Calculated properties

At the optB86b-vdW level, 1L-GaS on polar 1L-CuGaP₂Se₆ ((√3×√3)R30° on (1×1), polar layer strained to fit, with GaS on its Cu-bearing face and its dipole pointing toward that face) (remark: not checked against measurements; the polarity is only the starting one, as the polar layer doesn't keep both) shows a valence band maximum of GaS relative to that of the polar layer of -1.147 eV and a valence band maximum of GaS relative to the vacuum level below the polar layer of -6.228 eV.
According to r2SCAN+rVV10, NF₃ adsorbed on a bare In₀.₅Ga₀.₅As(110) slab (molecularly adsorbed at 0.69 per nm²) (remark: the alloy is an ordered stand-in; at best metastable, as a reacted form is lower in r2SCAN+rVV10) has a net Bader charge of the adsorbate of -0.03 e and a change in vacuum level on adsorption of -0.11 eV.
At the harmonic transition-state theory on r2SCAN+rVV10//rev-vdW-DF2 level, the elementary step Al(CH₃CH(CH₂)CH₃)F₂* → CH₃CH(CH₂)CH₃* + AlF₂* on NiAl(100) with Al termination (remark: the same calculation in rev-vdW-DF2 missed its lab check on barriers) shows a log10(k_1/s⁻¹), forward step, T = 200 °C of 4.9, a log10(k_1/s⁻¹), forward step, T = 300 °C of 6.3, a log10(k_1/s⁻¹), forward step, T = 400 °C of 7.2, a base-10 logarithm of the per-site reverse rate constant in s⁻¹ at 300 °C and unit coverages of 6.8 and a log10 of the reactive sticking coefficient at 300 °C of 0.0.
According to r2SCAN+rVV10, ZrO₂:Mg (Pca2₁, 6.25% cation-site substitution, 3.12% of O sites vacant for charge balance) (ε_xx = ε_yy = +2% referred to the polar phase's (001) plane, this phase's own lowest-energy orientation, one SQS realization, Zr₃₀Mg₂O₆₂) has an ECN(Mg) of 5.3, a d_mean(Mg), bond length of 2.099 angstrom, an ECN(Zr) of 6.4, a d_mean(Zr), bond length of 2.144 angstrom, an ECN(O) of 3.3 and a d_mean(O), bond length of 2.143 angstrom.
According to r²SCAN, an O atom (bonded to 1 In and 3 Zn; 3.37 Å from the defect) at an O vacancy holding two H (charge +2; as one H on metal and a hydroxyl; the missing O was bonded to 2 In and 2 Zn; nearest metals In at 2.1 Å, Zn at 2.1 Å, Zn at 2.4 Å, In at 2.8 Å and Zn at 3.0 Å) in amorphous indium zinc oxide with an atomic In:Zn ratio of 1:2 (remark: such values missed their lab check; a learned potential made the glass) has a ¹⁷O quadrupole coupling constant (C_Q) of 3.36 MHz and an asymmetry parameter of the nuclear quadrupole interaction of 0.10.
According to HSE06 on r2SCAN geometries, Te substituting for As at the As-core Lomer edge dislocation in cubic gallium monoarsenide (space group F4̄3m) (Burgers vector 1/2⟨110⟩, line along ⟨110⟩, glide plane (001), core structure: 5/7 ring, one defect per 16.0 Å of line) (remark: not checked against measurements; the crystal between the cell's cores is strongly sheared) has a thermodynamically stable defect charge state at the core, E_F at 47% of the band gap above the VBM of 1 e and a most stable charge state in the bulk with the Fermi level 47% of the way up the gap of 1 e.
According to r2SCAN + T-matrix and Boltzmann transport, vanadium on the Mg site in B1 magnesium monoxide (charge state +1, 2 unpaired electrons, free-carrier scattering neglected, defect concentration 1 × 10²⁰ cm⁻³) (remark: this method missed its lab check on dopants that give free carriers; the defect's scattering is probably a little low; leaves out scattering by the defect's spin or reorientation) has a lattice thermal conductivity κ_L at 200 K of 74.9 W/(m K), a lattice thermal conductivity κ_L at 400 K of 35.4 W/(m K) and a lattice thermal conductivity κ_L at 600 K of 22.6 W/(m K).
According to HSE06 on r2SCAN geometries, a Zn atom (bonded to 4 O at 1.97 to 2.06 Å) in amorphous gallium zinc oxide with an atomic Ga:Zn ratio of 1:2 (defect-free, melt-quenched sample 3) (remark: such values missed their lab check; a learned potential made the glass) has a ⁶⁷Zn C_Q of 17.3 MHz.
At the CCSD(T)//ωB97X-D3(BJ) level, the gas-phase dissociative ionization e⁻ + BH(tBu)2 → B(tBu)2⁺ + H + 2 e⁻ (remark: not checked against measurements) shows a thermochemical threshold at 0 K of 9.94 eV.
According to ωB97M-V//ωB97X-D3(BJ), the gas-phase abstraction reaction of Br atoms with Hf(CH₃O)₄ to give Hf(CH₃O)₃(HCHO) and HBr (remark: this method missed its lab check on transition metals' reaction enthalpies) has an enthalpy change from reactants to products at 298 K of 34.0 kJ/mol, a ΔG_rxn (100 °C, 1 bar) of 11.1 kJ/mol, a ΔG_rxn (200 °C, 1 bar) of 4.4 kJ/mol, a ΔG_rxn (300 °C, 1 bar) of -2.5 kJ/mol and a ΔG_rxn (400 °C, 1 bar) of -9.5 kJ/mol.
At the scalar-relativistic r2SCAN level, an isolated pair of neutral Lu and Re atoms (lowest electronic state found, positive if the Re end is positive) shows a dipole moment with the atoms 0.4 Å apart of -2.96 D, a dipole moment with the atoms 0.45 Å apart of 1.88 D, a dipole moment with the atoms 0.5 Å apart of -0.70 D, a dipole moment with the atoms 0.6 Å apart of 0.93 D, a dipole moment with the atoms 0.7 Å apart of 0.65 D and a dipole moment with the atoms 0.8 Å apart of 0.28 D.
According to r2SCAN+rVV10, the band of the antisymmetric Si-C stretch of CH3 bonded to Si (mixed with the rock of CH3 bonded to Si; 2 modes per cell) at the reacting site after the step O-H* + SiMe3(NMe2) → O-SiMe3* + HNMe2 on a-Al₂O₃ (7.2 OH/nm²) (A_cell = 1.1 nm²) (remark: one small patch, and a learned potential made the glass; the product may have lower forms) has a relative contribution of the named vibration to the band of 62 %.
At the r2SCAN-D4//ωB97X-D3(BJ) level, the gas-phase abstraction Cu(acac)2 + NH2 → Cu(CH3C(O)CHC(CH2)O)(acac) + NH3 (acac: acetylacetonate) (remark: the same calculation in ωB97M-V missed its lab check on activation energies) shows an enthalpy of activation at 298 K (triplet pathway, from separated reactants) of 1.9 kJ/mol.
At the r2SCAN ΔSCF on r2SCAN+rVV10 geometries level, a surface Hf atom (bonded to 6 O, and to I of the adsorbate; 1.8 Å below the adsorbate-free surface's top heavy atom; one of 2 alike) beside reacted SiI4 (split into I3Si (on Hf and O) and I (on Hf)) on hydroxylated m-HfO₂(1̄11) with terminal and bridging OH coverages of 2.3 and 2.3 nm⁻² (adsorbate coverage of 0.76 per nm²) (remark: its lab check passed, but had no case like this; its calibration, in a metal, may not carry over; other products may be lower; less sure for a transition metal in a compound) shows a Hf 4f7/2 binding energy (referenced to the vacuum level of the adsorbate-free surface, calibrated to one measured line) of 21.31 eV.
According to r2SCAN+rVV10, a neutral S atom on Si's site in clean P-terminated Si(001)-(2×1) (lateral cell area of 2.36 nm²) has a ⟨d(S–host)⟩, layer 3, under a dimer row of 2.35 angstrom, a ⟨d(S–host)⟩, layer 4, under a dimer row of 2.38 angstrom, an average S–host bond length for S in the sixth atomic layer of 2.46 angstrom and a mean nearest-neighbour S–host distance in the ninth atomic layer of 2.47 angstrom.
At the optB86b-vdW on r2SCAN geometries level, Cr on the Ti site in cubic intermetallic RuTi (space group Pm3̄m) (remark: not checked against measurements) shows a Cr impurity formation energy, referenced to bulk Cr and bulk Ti of 2.08 eV.